## CuBi (space group Pmma)
r2SCAN+D4+SOC results
density of states N(E) averaged over approximately E_F ± 0.2 eV: 0.248 states/eV per atom

## Mg3La3Pt2Pd(10-10) surface (space group P-62m, No. 189), film thickness 13.2 Å
PBEsol results
density of states N(E) averaged over approximately E_F ± 0.2 eV: 0.806 states/eV per atom

## AuCu2Zn(100) surface (space group I4/mmm, No. 139), film thickness 7.5 Å
r2SCAN+SOC results
remark: doubtful: the k-mesh, or the interpolation on it, may be too coarse
density of states N(E) averaged over approximately E_F ± 0.2 eV: 0.305 states/eV per atom

## ScSbTe(010) surface (space group Pnma, No. 62), film thickness 8.1 Å
optPBE-vdW results
density of states N(E) averaged over approximately E_F ± 0.2 eV: 0.313 states/eV per atom

## HgTlF6 (space group P-1, No. 2), 2D sheet, 1-layer-thick film
rev-vdW-DF2 results
remark: doubtful: the average over energy may be far from the value at the Fermi level itself, and can even change the other way
density of states N(E) averaged over approximately E_F ± 0.2 eV: 0.569 states/eV per atom

## ScPt4Al3 (space group R-3m, No. 166)
HSE06 results
density of states N(E) averaged over approximately E_F ± 0.2 eV: 0.241 states/eV per atom

## Cr2NiB2(010) surface (space group Immm, No. 71), film thickness 10.8 Å
HSE06 results
density of states N(E) averaged over approximately E_F ± 0.2 eV: 0.380 states/eV per atom

## Sc2RuCo (space group P4/mmm, No. 123)
PBEsol results
density of states N(E) averaged over approximately E_F ± 0.2 eV: 0.621 states/eV per atom
polycrystalline shear modulus in the Voigt-Reuss-Hill approximation: 65.43 GPa
polycrystalline Young's modulus (Hill): 170.3 GPa
C11: 259.0 GPa
C12: 86.37 GPa
C13: 85.86 GPa

## PuCu2Si2 (space group I4/mmm), (100) surface, 3.9 Å film
r2SCAN results
remark: not the ground state
density of states N(E) averaged over approximately E_F ± 0.2 eV: 0.770 states/eV per atom
spin polarization P close to the Fermi level: 48.76 %
maximum spin magnetic moment on a single atom: 5.054 μ_B

## ZrNiGe(11-20) surface (space group P6_3mc, No. 186), film thickness 6.1 Å
r2SCAN+rVV10 results
density of states N(E) averaged over approximately E_F ± 0.2 eV: 1.054 states/eV per atom

## NbW4Mo (space group C2/m)
SG4 results
density of states N(E) averaged over approximately E_F ± 0.2 eV: 0.402 states/eV per atom

## Mg3PtPd2(101) surface (space group P4/mmm, No. 123), film thickness 11.5 Å
PBEsol results
density of states N(E) averaged over approximately E_F ± 0.2 eV: 0.303 states/eV per atom

## BaAg2Al2(100) surface (space group P4/nmm, No. 129), film thickness 9.2 Å
r2SCAN+SOC results
density of states N(E) averaged over approximately E_F ± 0.2 eV: 0.623 states/eV per atom

## Sr2Cu3Al6, thin (10-10)-oriented layer, around 13 Å in thickness, indices relative to the ordered structure's axes, outermost Cu exchanged for Ag
r2SCAN results
remark: doubtful
density of states N(E) averaged over approximately E_F ± 0.2 eV: 0.369 states/eV per atom

## La2ScGe2, (100) film, about 8 Å thick (on the ordered crystal's own axes)
PBEsol results
density of states N(E) averaged over approximately E_F ± 0.2 eV: 1.286 states/eV per atom

## Sc2RhZn(110) surface (space group Fm-3m, No. 225), film thickness 11.5 Å
PBEsol results
remark: doubtful
density of states N(E) averaged over approximately E_F ± 0.2 eV: 0.698 states/eV per atom